Calculations on I4/mcm Ta5Si3(110) on F-43m InAs(110) with r2SCAN+rVV10 (remark: this method failed a lab check: work of separation) yield a work of separation per unit area of 2.37 J/m2.
Calculations on a film of Ge(110) [Fd-3m] on ZrMo2O8(001) [C2/c] with r2SCAN+rVV10 yield a work of separation per unit area of 0.837 J/m2, a d_min (film–substrate) of 1.81 Å and an interface dipole (ID) of -0.584 eV.
With r2SCAN+rVV10, we obtain for Au(111) on MgWO4(010) (wolframite structure) (remark: this method failed a lab check: a work of adhesion's change between two substrates) an interface separation energy of 0.520 J/m2, a work of adhesion (limited to the metal's work of cohesion) of 0.519 J/m2 and a contact angle of 125 degrees.
Calculations on a film of ZrTe(11-20) [P-6m2] on LiGa(111) [Fd-3m] with r2SCAN+rVV10 yield a work of separation per unit area of 1.17 J/m2, a d_min (film–substrate) of 2.61 Å and a contact potential V_c of 0.569 eV.
Calculations on a film of CdTe(110) [F-43m] on Ca3AsN(001) [Pnma], fit 2 with r2SCAN+rVV10 yield a work of separation per unit area of 1.17 J/m2, a d_min (film–substrate) of 2.25 Å and an interface dipole (ID) of 2.20 eV.
Calculations on a film of ScPt(111) [Pm-3m] on Ti3SiC2(0001) [P63/mmc] with r2SCAN+rVV10 yield a work of separation per unit area of 3.58 J/m2, a d_min (film–substrate) of 2.34 Å and a contact potential V_c of -0.646 eV.
Calculations on a film of Al(110) [Fm-3m] on CdAs2(100) [I4122], fit 3 with r2SCAN+rVV10 (remark: this method failed a lab check: work of separation) yield a work of separation per unit area of 1.02 J/m2.
Calculations on a film of Cu(100) [Fm-3m] on LaPt2(100) [Fd-3m] with r2SCAN+rVV10 yield a work of separation per unit area of 2.94 J/m2, a d_min (film–substrate) of 2.52 Å and a contact potential V_c of 0.623 eV.
With r2SCAN+rVV10, we obtain for a film of Ba2OTe(001) [P4/nmm] on TmN(100) [Fm-3m] a work of separation per unit area of 0.466 J/m2, a d_min (film–substrate) of 3.29 Å and an interface dipole (ID) of -0.222 eV.
Calculations on a film of CdS(110) [F-43m] on CuAlS2(110) [I-42d] with r2SCAN+rVV10 yield a work of separation per unit area of 0.613 J/m2, a d_min (film–substrate) of 2.32 Å and an interface dipole (ID) of -0.477 eV.
With r2SCAN+rVV10, we obtain for Fm-3m MgSe(100) on Pm-3m PbTiO3(100) a work of separation per unit area of 0.945 J/m2, a d_min (film–substrate) of 2.24 Å and an interface dipole (ID) of 0.585 eV.
With r2SCAN+rVV10, we obtain for a film of ZrH2(101) [I4/mmm] on Ru(0001) [P63/mmc], fit 4 a work of separation per unit area of 3.58 J/m2, a d_min (film–substrate) of 1.82 Å and a contact potential V_c of -1.21 eV.
Calculations on Pm-3n Nb3Ge(111) on Fm-3m Na2S(111) with r2SCAN+rVV10 (remark: this method failed a lab check: work of separation) yield a work of separation per unit area of 0.926 J/m2.
With r2SCAN+rVV10, we obtain for I41/amd ThCl4(101) on I-42d CuInSe2(110) a work of separation per unit area of 0.403 J/m2, a d_min (film–substrate) of 2.69 Å and an interface dipole (ID) of 0.437 eV.
With r2SCAN+rVV10, we obtain for a film of La(0001) [P63/mmc] on WSi2(001) [I4/mmm] a work of separation per unit area of 3.47 J/m2, a d_min (film–substrate) of 2.91 Å and a contact potential V_c of -1.23 eV.
With r2SCAN+rVV10, we obtain for Cu(111) on Mo-ended MoC(0001) (tungsten carbide structure) an interface separation energy of 3.91 J/m2, a work of adhesion (limited to the metal's work of cohesion) of 3.71 J/m2, a contact angle of 0 degrees and an equilibrium interfacial distance d_0 of 2.24 Å.
With r2SCAN+rVV10, we obtain for I41/amd BaCu2O2(100) on P63/mmc LiNbO2(0001) a work of separation per unit area of 1.35 J/m2, a d_min (film–substrate) of 1.76 Å and an interface dipole (ID) of 1.01 eV.
Calculations on a film of PaAs(100) [Fm-3m] on BaO2(001) [I4/mmm] with r2SCAN+rVV10 (remark: this method failed a lab check: work of separation) yield a work of separation per unit area of 4.49 J/m2.
With r2SCAN+rVV10, we obtain for a film of ZnTe(110) [F-43m] on Ca2SiO4(100) [Pnma] a work of separation per unit area of 0.473 J/m2, a d_min (film–substrate) of 1.99 Å and an interface dipole (ID) of 2.19 eV.
Calculations on a film of RuO2(100) [P42/mnm] on RbLaSe2(10-14) [R-3m] with r2SCAN+rVV10 (remark: this method failed a lab check: work of separation) yield a work of separation per unit area of 1.03 J/m2.
Calculations on P4/mmm TiAlN2(001) [rock salt (100)] on P21/c MoO2(010) with r2SCAN+rVV10 yield a work of separation per unit area of 2.59 J/m2, a d_min (film–substrate) of 1.84 Å and a contact potential V_c of -4.53 eV.
With r2SCAN+rVV10, we obtain for Fm-3m NaBr(110) on I4/mmm Ba2ZrS4(001) a work of separation per unit area of 0.399 J/m2, a d_min (film–substrate) of 2.75 Å and an interface dipole (ID) of 0.0802 eV.
Calculations on a film of Ca4Al6O13(100) [I-43m] on BaTiO3(100) [P4mm] with r2SCAN+rVV10 yield a work of separation per unit area of 1.57 J/m2, a d_min (film–substrate) of 1.82 Å and an interface dipole (ID) of -1.33 eV.
With r2SCAN+rVV10, we obtain for a film of SrIn2P2(10-10) [P63/mmc] on Ca2PI(10-14) [R-3m] a work of separation per unit area of 0.611 J/m2, a d_min (film–substrate) of 2.57 Å and an interface dipole (ID) of 0.890 eV.
With r2SCAN+rVV10, we obtain for a film of SrMg2Sb2(0001) [P-3m1] on CuGaSe2(110) [I-42d] a work of separation per unit area of 0.674 J/m2, a d_min (film–substrate) of 2.50 Å and an interface dipole (ID) of -1.32 eV.
With r2SCAN+rVV10, we obtain for a film of TiN(100) [Fm-3m] on Zn2SnO4(001) [Imma] [spinel (100)] (remark: this method failed a lab check: work of separation) a work of separation per unit area of 2.61 J/m2.
With r2SCAN+rVV10, we obtain for a film of ScS(100) [Fm-3m] on AlGaAs2(001) [P-4m2] [zincblende (100)] (remark: this method failed a lab check: work of separation) a work of separation per unit area of 0.917 J/m2.
With r2SCAN+rVV10, we obtain for C2/m Sc2Si2O7(110) on R-3m Sr3P2O8(0001) a work of separation per unit area of 0.778 J/m2, a d_min (film–substrate) of 2.17 Å and an interface dipole (ID) of 2.64 eV.
Calculations on a film of Rb2PtCl6(110) [Fm-3m] on Ge(110) [Fd-3m], fit 2 with r2SCAN+rVV10 yield a work of separation per unit area of 0.529 J/m2, a d_min (film–substrate) of 2.24 Å and an interface dipole (ID) of 1.40 eV.
With r2SCAN+rVV10, we obtain for Pd(001) bonded to KCl(110) (remark: this method failed a lab check: a work of adhesion's change between two substrates) an interface separation energy of 0.640 J/m2, a work of adhesion (limited to the metal's work of cohesion) of 0.640 J/m2 and a contact angle of 134 degrees.
With r2SCAN+rVV10, we obtain for a film of Cu(100) [Fm-3m] on BaHI(001) [P4/nmm] (remark: this method failed a lab check: work of separation) a work of separation per unit area of 0.514 J/m2.
Calculations on a film of ScAl3(100) [Pm-3m] on Ba2ZnO3(001) [C2/c] with r2SCAN+rVV10 (remark: this method failed a lab check: work of separation) yield a work of separation per unit area of 1.27 J/m2.